Calculated properties

crystal; symmetry; functional; total magnetic moment per atom [μ_B/atom]
N3Nb2; Pnma; DFT (r2SCAN); 0.0
Heusler Ni2SnYb; -; DFT (r2SCAN); 0.0
CsGaI4; Pnma; HSEsol; 0.0
Ag5Fe3Ga2S10; Pm; DFT (r2SCAN); 0.0
LuPt; Pm-3m; DFT (r2SCAN); 0.0
IrSiTi; P-62m; DFT (r2SCAN); 0.0
BF5Mn; Cmc2_1; r2SCAN+U+rVV10; 0.0
AlLaO4Sr; I4mm; r2SCAN+U; 0.0